Computed values

[vdW-DF2] TiCuSb (001) (I4/mmm), 20.1 Å film: workfunction = 4.2 eV
[HISS] Fe₄Al₃, (001)-oriented film, about 10 Å thick ({100} on the underlying cubic axes), with Si for the outermost Al (remark: doubtful): workfunction = 4.7 eV
[DFT-r2SCAN] MoGeSi (100) (P4/nmm), 13.6 Å film: workfunction = 4.7 eV
[DFT-r2SCAN] Ag₄Cu₅, (001)-oriented film, about 12 Å thick ({531} on the underlying cubic axes), with Pt for the outermost Ag: workfunction = 4.8 eV